Calculated properties

TiVS2Te2 (space group P-6m2), on the lattice of TiMoS2Te2 | optB88-vdW | near-Fermi-level density of states (DOS, window half-width ≈ 0.2 eV): 0.825 states/eV per atom | DOS spin polarization near E_F: 27.05 % | max. atomic spin moment m_s: 0.820 μ_B
cubic AlCr₂Mo (space group #225) | MS2 (remark: doubtful) | formation energy from the elements: -0.06 eV atom⁻¹
LiCu2N2 (space group I4/mmm) | PET-OMat-S (machine-learned potential) | formation energy from the elements: 0.39 eV atom⁻¹
monoclinic Pb₆S₅ (space group #12), +1% biaxial strain in the (001) plane | PET-OMAD-S (machine-learned potential) | V/N: 26.9 Å3/atom
orthorhombic C₄NbV₃ (space group #47) | DFT (PBEsol) | V/N: 9.4 Å3/atom
orthorhombic Pd₅Zn (space group #65) | DFT (PBEsol) | formation energy from the elements: -0.23 eV atom⁻¹
HfS (space group P63/mmc) | AM05+SOC | near-Fermi-level density of states (DOS, window half-width ≈ 0.4 eV): 0.329 states/eV per atom
cubic K₂NbO₆Ru (space group #225) | SCAN (remark: doubtful: it includes the strain energy of another functional's geometry) | formation energy from the elements: -2.04 eV atom⁻¹
lithium niobite (LiNbO₂), +1.6% biaxial strain in the (11-20) plane | r2SCANh | theoretical band gap: 2.22 eV
In4NAs3 (space group P3m1), at 6 GPa | GFN1-xTB (tight binding) | V/N: 22.5 Å3/atom
n = 2 Ruddlesden–Popper O₇Sr₃Ti₂, -0.8% biaxial strain in the (001) plane | r2SCAN+D3(BJ)-ATM | elastic strain energy: 1.696 meV/atom | mean in-plane stress σ_∥ (positive = tensile): -2.698 GPa
antifluorite GeMg₂ | WC | V/N: 21.6 Å3/atom